unsupported (011) nanosheet comprising 8 cationic layers of orthorhombic Pca21-HfO₂, polar axis c, with 3 HF taken up on each face per 37 Å² cell by LDA on r2SCAN+rVV10 geometries (remark: not checked against measurements; sensitive to the arrangement of H) => vacuum level step across the film (positive-polarization side minus negative-polarization side) -1.49 eV
unsupported (011) nanosheet comprising 12 cationic layers of orthorhombic Pca21-ZrO₂, polar axis c, with 1 × (OH⁻ added on the positive face and H⁺ added on the negative face) per 38 Å² cell by PBEsol on r2SCAN+rVV10 geometries (remark: not checked against measurements; sensitive to the arrangement of H) => vacuum level step across the film (positive-polarization side minus negative-polarization side) 1.08 eV
unsupported (011) nanosheet comprising 5 cationic layers of orthorhombic Pca21-Hf₀.₅Zr₀.₅O₂, polar axis c, Hf and Zr in alternate planes, bare by r2SCAN on r2SCAN+rVV10 geometries (remark: not checked against measurements; it may have no barrier to the lower form; only metastable) => vacuum level step across the film (positive-polarization side minus negative-polarization side) -1.42 eV
freestanding (0001)-oriented film of wurtzite AlN (P63mc, 2 cation layers thick), 2×2 cell, with 3 × (OH⁻ added on the positive face and H⁺ added on the negative face) per 33 Å² cell, faces named by its polarization as cut by HSE06 on r2SCAN+rVV10 geometries (remark: not checked against measurements; the film left that phase as it relaxed, and what it became depends on the search; the phase may yet survive in DFT; sensitive to the arrangement of H) => vacuum level step across the film (positive-polarization side minus negative-polarization side) 0.60 eV